GaAlN2 (P3m1), +0.5% (10-10) biaxial strain; PET-MAD-S 1.6 (machine-learned potential); V/N 11.0 Å^3/atom